With transition-state theory on HSE06-D3(BJ)//r²SCAN+rVV10, we obtain for the reaction O-H* + Ru(EtCp)2 → O-Ru(EtCp)* + EtCpH (Ru(EtCp)2 = bis(ethylcyclopentadienyl)ruthenium) at a full inhibitor layer of hexamethyldisilazane (bound by SiMe3(NHSiMe3) + H* → SiC3H9* + SiC3H11N; 0.7 per nm²) on model SiOCH: methylated a-SiO2, 2.8 Si-CH3 nm⁻², 1.4 OH nm⁻² (1.45 nm² cell, gas at 10 Pa) (remark: not checked against measurements; one patch of a glass that a learned potential made; the slab may have a lower form; with estimated vibrations) an Arrhenius activation energy at 250 °C, relative to the adsorbed state of 2.55 eV, a log10(k/s⁻¹) from the adsorbed state at 250 °C of -11.4, a common logarithm of the rate coefficient for the reverse process (per second) at 250 °C of 7.8, a k_B T² d ln k_des/dT for the gaseous product at 250 °C of 1.31 eV, a log10 of the desorption rate constant of the gaseous product in s⁻¹ at 250 °C of 6.6 and a log10 of the fraction of impinging molecules that react at 250 °C of -23.9.